When a free-standing (100) film of 6 cation layers cut from rock salt (Fm-3m) GaN (bare) is calculated with r²SCAN+rVV10 (remark: this method missed its lab check), the change from the bulk in the spacing between cation layers 1 and 2 (counted from the surface, mean of both faces) is -2.6 %, the change from the bulk in the spacing between cation layers 2 and 3 (counted from the surface, mean of both faces) is 0.4 % and the change from the bulk in the spacing between cation layers 3 and 4 (counted from the surface, mean of both faces) is -0.4 %.